Calculated properties

At the r2SCAN meta-GGA level, orthorhombic Co4 Mn3 Pt1 in Amm2 shows a largest atomic moment of 3.72 μB, a magnetisation of 1.18 T, a size of the spin polarisation at Fermi level of 51 % and a lead of parallel spins over the best other order of -19 meV per magnetic atom.

According to r2SCAN meta-GGA, orthorhombic Br1 Cl2 Cr1 in Cmcm has a largest atomic moment of 2.67 μB, a magnetisation of 0.00 T and a lead of parallel spins over the best other order of -58 meV per magnetic atom.

According to HSE06 hybrid DFT, tetragonal Cs2 Mn1 Se4 V1 in P4222 has a calculated least direct gap of 2.04 eV.

According to r²SCAN+U, triclinic Mn1 O6 Sr1 W1 in P-1 has a largest atomic moment of 2.52 μB, a magnetisation of 0.00 T and a lead of parallel spins over the best other order of -22 meV per magnetic atom.

At the r²SCAN+rVV10 level, SiO2 in P63/mmc shows a net moment of 0.00 μB/atom.

At the r2SCAN meta-GGA level, hexagonal B1 N3 Zn3 in P63/m shows a density of 4.86 g/cm³, an energy above competing phases of 46 meV/atom and a cohesive energy of 3.94 eV/atom.

According to r2SCAN meta-GGA, orthorhombic Ge2 Mn1 Ti1 in Pbam has a net moment of 0.00 μB/atom.

According to r2SCAN meta-GGA, chalcopyrite CuAlSe2 has an energy of formation of -0.75 eV/atom.